Computed values

compound; symmetry; system; theory; remark; result
TiNi3Si2; P-6m2; -; MACE-MPA-0 (machine-learned potential); -; "elastic constant C11 0.08 GPa; elastic constant C12 456.8 GPa; elastic constant C13 52.39 GPa; elastic constant C33 335.2 GPa; elastic constant C44 -6.86 GPa"
cubic NiW; Pm-3m; -; r2SCAN meta-GGA; doubtful: the cell is unstable against strain in DFT; "elastic constant C11 159.2 GPa; elastic constant C12 341.8 GPa; elastic constant C44 74.26 GPa"
trigonal Ti5Mo; P-3m1; -; r2SCAN meta-GGA; doubtful: the cell is unstable against strain in DFT; "elastic constant C11 4.35 GPa; elastic constant C12 277.6 GPa; elastic constant C13 110.3 GPa; elastic constant C33 186.7 GPa; elastic constant C44 -7.30 GPa"
cubic BePb3S4; P-43m; -; DFT (PBEsol); doubtful: the cell is unstable against strain in DFT; "elastic constant C11 53.50 GPa; elastic constant C12 45.11 GPa; elastic constant C44 -35.82 GPa"
tetragonal Sr3Lu2O5Te; P4/mmm; constrained to the Sr3Sc2O5Te lattice; r2SCAN meta-GGA; -; "elastic constant C11 155.2 GPa; elastic constant C12 192.5 GPa; elastic constant C13 79.61 GPa; elastic constant C33 126.8 GPa; elastic constant C44 38.70 GPa"
tetragonal RuCu3Co5; I-4m2; -; PET-OMat-S (machine-learned potential); -; "elastic constant C11 94.10 GPa; elastic constant C12 204.8 GPa; elastic constant C13 100.9 GPa; elastic constant C33 156.2 GPa; elastic constant C44 45.48 GPa"
rhombohedral Y2VNiO6; R-3; -; MACE-MPA-0 (machine-learned potential); -; "elastic constant C11 260.6 GPa; elastic constant C12 180.6 GPa; elastic constant C13 70.66 GPa; elastic constant C33 161.2 GPa; elastic constant C44 31.29 GPa"
tetragonal Zr2MnIn; P4/mmm; -; vdW-DF2; -; "elastic constant C11 183.0 GPa; elastic constant C12 50.48 GPa; elastic constant C13 74.71 GPa; elastic constant C33 95.85 GPa; Poisson's ratio (Voigt–Reuss–Hill average) 0.332; isotropic aggregate V_P 4.434 km s⁻¹"
tetragonal ordered Sr0.5Ca0.5ZrO3; P4/mmm; -; MACE-MPA-0 (machine-learned potential); -; "elastic constant C11 319.0 GPa; elastic constant C12 80.90 GPa; elastic constant C13 77.76 GPa; elastic constant C33 321.9 GPa; elastic constant C44 -5.78 GPa"
CdNbF6; Fm-3m; on the lattice of PbNbF6; PET-MAD-S 1.6 (machine-learned potential); -; "elastic constant C11 12.47 GPa; elastic constant C12 -2.67 GPa; elastic constant C44 -2.50 GPa"
PdPt2Sb2; R-3m; -; SevenNet-0 (machine-learned potential); -; "elastic constant C11 131.3 GPa; elastic constant C12 135.0 GPa; elastic constant C13 114.4 GPa; elastic constant C33 195.8 GPa; elastic constant C44 33.33 GPa"
rhombohedral AgBr3; R-3m; -; DFT (PBEsol); -; "elastic constant C11 28.32 GPa; elastic constant C12 18.79 GPa; elastic constant C13 32.99 GPa; elastic constant C33 108.7 GPa; elastic constant C44 -2.22 GPa"
tetragonal CClSb; I4mm; at 1.5 gigapascals; PBEsol+D3(BJ); -; "elastic constant C11 14.60 GPa; elastic constant C12 21.91 GPa; elastic constant C13 4.63 GPa; elastic constant C33 59.59 GPa; elastic constant C44 -6.67 GPa"
rhombohedral Ti3MoN4; R-3m; -; GFN1-xTB (tight binding); -; "elastic constant C11 228.4 GPa; elastic constant C12 127.3 GPa; elastic constant C13 95.24 GPa; elastic constant C33 189.3 GPa; elastic constant C44 -154.8 GPa"
tetragonal Mn2Ni3; I4/mmm; -; MACE-MPA-0 (machine-learned potential); "not the ground state; doubtful: it relaxed to a cell whose proportions differ from the given one's by over 8%"; "elastic constant C11 157.2 GPa; elastic constant C12 162.8 GPa; elastic constant C13 128.9 GPa; elastic constant C33 208.5 GPa; elastic constant C44 104.3 GPa"
rhombohedral CaPdCl6; R-3m; -; PET-OMat-S+D3(BJ) (machine-learned potential); -; "elastic constant C11 12.77 GPa; elastic constant C12 5.35 GPa; elastic constant C13 11.71 GPa; elastic constant C33 58.11 GPa; elastic constant C44 10.18 GPa"
tetragonal Ta5Au3; P4/mmm; constrained to the Zr5Au3 lattice; MACE-MPA-0 (machine-learned potential); -; "elastic constant C11 75.39 GPa; elastic constant C12 67.04 GPa; elastic constant C13 87.88 GPa; elastic constant C33 70.48 GPa; elastic constant C44 -98.09 GPa"
Hf3Ti3CN2; P31m; -; DFT (PBEsol); doubtful: the cell is unstable against strain in DFT; "elastic constant C11 326.4 GPa; elastic constant C12 48.27 GPa; elastic constant C13 87.50 GPa; elastic constant C33 320.4 GPa; elastic constant C44 -18.47 GPa"
LiN3; R-3m; -; DFT (PBEsol); doubtful: the cell is unstable against strain in DFT; "elastic constant C11 58.29 GPa; elastic constant C12 19.12 GPa; elastic constant C13 17.57 GPa; elastic constant C33 165.8 GPa; elastic constant C44 -15.59 GPa"
tetragonal Sr2RhCoSi2; P-4m2; -; PET-OMat-S (machine-learned potential); -; "elastic constant C11 107.6 GPa; elastic constant C12 21.19 GPa; elastic constant C13 -1.26 GPa; elastic constant C33 -6.61 GPa; elastic constant C44 -10.92 GPa"
face-centered cubic Ta; -; -; DFT (PBEsol); doubtful: the cell is unstable against strain in DFT; "elastic constant C11 102.2 GPa; elastic constant C12 253.8 GPa; elastic constant C44 51.94 GPa"
rhombohedral BaBiSeS; R3m; -; PET-OMat-S (machine-learned potential); -; "elastic constant C11 34.81 GPa; elastic constant C12 81.23 GPa; elastic constant C13 32.99 GPa; elastic constant C33 43.44 GPa; elastic constant C44 11.34 GPa"
hexagonal PtNi3Si2; P-6m2; -; MACE-MPA-0 (machine-learned potential); -; "elastic constant C11 190.7 GPa; elastic constant C12 325.0 GPa; elastic constant C13 131.8 GPa; elastic constant C33 279.9 GPa; elastic constant C44 18.63 GPa"
tetragonal MnAu5Ag2; I4/mmm; -; DFT (PBEsol); -; "elastic constant C11 179.9 GPa; elastic constant C12 135.8 GPa; elastic constant C13 137.7 GPa; elastic constant C33 182.2 GPa; elastic constant C44 56.30 GPa; Poisson's ratio (Voigt–Reuss–Hill average) 0.388"
tetragonal CBrN; I4mm; -; rVV10; -; "elastic constant C11 6.06 GPa; elastic constant C12 8.13 GPa; elastic constant C13 1.33 GPa; elastic constant C33 87.32 GPa; elastic constant C44 -1.66 GPa"
trigonal Mn6CAs2; P-31m; at 10 gigapascals; r2SCAN meta-GGA; doubtful; "elastic constant C11 165.2 GPa; elastic constant C12 94.68 GPa; elastic constant C13 107.0 GPa; elastic constant C33 156.6 GPa; elastic constant C44 28.15 GPa"
tetragonal Ti5WZn2; I4/mmm; -; HSE06 hybrid DFT; doubtful: the cell is unstable against strain in DFT; "elastic constant C11 207.9 GPa; elastic constant C12 98.03 GPa; elastic constant C13 117.8 GPa; elastic constant C33 158.3 GPa; elastic constant C44 102.8 GPa"
cubic CuNb; Pm-3m; -; MACE-MPA-0 (machine-learned potential); -; "elastic constant C11 103.1 GPa; elastic constant C12 172.9 GPa; elastic constant C44 93.52 GPa"
tetragonal Ca3Ag2Sn; P4/mmm; -; PET-OMat-S (machine-learned potential); -; "elastic constant C11 41.44 GPa; elastic constant C12 42.80 GPa; elastic constant C13 25.86 GPa; elastic constant C33 60.95 GPa; elastic constant C44 24.17 GPa"
hexagonal InZr3Bi5; P6/mmm; -; PET-OMat-S (machine-learned potential); -; "elastic constant C11 86.56 GPa; elastic constant C12 39.19 GPa; elastic constant C13 16.41 GPa; elastic constant C33 58.84 GPa; elastic constant C44 -2.50 GPa"
rhombohedral CaCrH6; R-3; -; DFT (PBEsol); doubtful: the cell is unstable against strain in DFT; "elastic constant C11 91.46 GPa; elastic constant C12 33.94 GPa; elastic constant C13 32.27 GPa; elastic constant C33 47.24 GPa; elastic constant C44 -20.30 GPa"
cubic Rb3AsS4; I-43m; -; PET-MAD-S 1.6 (machine-learned potential); -; "elastic constant C11 38.35 GPa; elastic constant C12 5.73 GPa; elastic constant C44 -4.09 GPa"